compound & case & functional & remark & energy change of the reaction (products minus reactants) [eV] \\
\hline
normal Ge-O bond in the near-interface region of the HfO$_2$/Ge(001) stack & 0.0 Å into the Ge from interface 1, the upper (001) face of Ge against HfO2, total charge 0, reaction: Ge-O + H2 → Ge-H + H-O & HSE06 & one path at one site in one model; the bonds that change differ from those named; an end point may not be fully relaxed; the path dips below its start; the path dips below its end; not checked against measurements & 0.02 \\
an O vacancy near the interface of SiO2 on Si(001) (model 3) & 0.9 Å into the Si from interface 1, total charge 0, reaction: among the atoms of Si-Si + NH3, a step that breaks N-H and forms Si-H & RPBE & one path at one site in one model; not checked against measurements & -0.06 \\
germanium dangling bond back-bonded to three germanium atoms near the interface of GeO$_2$ with Ge(001) & 1.5 Å into the Ge from interface 2, total charge 0, reaction: Ge• + H2O → Ge-OH + H & r2SCAN+rVV10 & one path at one site in one model; the end is hardly a minimum; not checked against measurements & 1.61 \\
near-interface Si dangling bond backed by three O, SiO$_2$ on Si$_{0.5}$Ge$_{0.5}$(001) strained to Si & 3.6 Å into the amorphous SiO2 from interface 2, total charge 0, reaction: Si-H + NH3 → Si-NH2 + H2 & r2SCAN & one path at one site in one model; the reactants have a lower arrangement; the products have a lower arrangement; not checked against measurements & -0.29 \\
normal Si-O bond in the near-interface region of the HfO$_2$/Si(001) stack & 0.4 Å into the Si from interface 1, the upper (001) face of Si against HfO2, total charge 0, reaction: among the atoms of Si-O + HF, a step that breaks Si-O, Hf-O, O-Hf, O-H, Hf-F, Hf-O, O-Hf, Hf-O and Hf-F and forms Si-F, O-H, O-Hf, O-Hf, Hf-O, Hf-O and O-Hf & r2SCAN+rVV10 & one path at one site in one model; may include a change elsewhere in the stack; not checked against measurements & 2.26 \\
oxygen vacancy (V_O) close to the interface between amorphous Al$_2$O$_3$ and amorphous SiO$_2$ & 6.1 Å into the amorphous SiO2 from interface 1, total charge 0, reaction: among the atoms of Si-Si + H2O, a step that breaks O-H and forms Si-H & RPBE & one path at one site in one model; may include a change elsewhere in the stack; the start is hardly a minimum; not checked against measurements & -2.94 \\
vacant O site near the boundary between a nitrided SiO$_2$ film and the polar faces of the 4H polytype of SiC & 2.3 Å into the amorphous SiO2 from interface 1, the Si face, (0001), of 4H-SiC against nitrided SiO2, total charge 0, reaction: among the atoms of Si-Si + HF, a step that breaks Si-Si and F-H and forms Si-H, Si-H and Si-F & RPBE & one path at one site in one model; not checked against measurements & 0.48 \\
nitrogen vacancy near the interface of (0001)-oriented Al$_{0.25}$Ga$_{0.75}$N with Al$_2$O$_3$ & 6.1 Å into the Al0.25Ga0.75N from interface 2, the N face, (000-1), of Al0.25Ga0.75N against Al2O3, total charge +1, reaction: the N vacancy + H2 → 2 H on its cations & HSE06 & one path at one site in one model; the H2 is bound to the site; the start is hardly a minimum; not checked against measurements & -1.81 \\